{"formula": "AgNi2Fe", "sg": "R-3m", "xc": "HSE06 hybrid DFT", "formation energy [eV atom⁻¹]": 0.03}
{"formula": "AsS2", "sg": "P21", "xc": "DD-RSH-CAM+SOC", "theoretical band gap [eV]": 2.29}
{"formula": "W3Fe5", "sg": "P4/mmm", "case": "at 4.5 GPa", "xc": "r2SCAN meta-GGA", "volume per atom [Å³/atom]": 12.9}
{"formula": "Mo2B3", "sg": "Imm2", "xc": "PET-OMat-S (machine-learned potential)", "remark": "without LO-TO splitting", "highest phonon wavenumber at q = 0 (without LO–TO splitting) [cm⁻¹]": 813}
{"formula": "Ru4Ti4C3N", "sg": "I4mm", "xc": "r2SCAN meta-GGA", "softest optical mode frequency at q = 0 (negative if unstable) [cm⁻¹]": 89.68}
{"formula": "RbK2InCl4", "sg": "P2/m", "xc": "PET-OMat-S (machine-learned potential)", "bulk modulus B [GPa]": 17}
{"formula": "NiK4Sb2S8", "sg": "P-1", "xc": "HSE06 hybrid DFT", "softest optical mode frequency at q = 0 (negative if unstable) [cm⁻¹]": 37.00}
{"formula": "IrV6Ge", "sg": "Pm-3", "xc": "DFT (PBEsol)", "ν (Hill average)": 0.293, "polycrystalline longitudinal elastic wave velocity v_l [km/s]": 6.410, "isotropic aggregate V_S [km/s]": 3.466, "Debye temperature from elastic constants [K]": 488.1}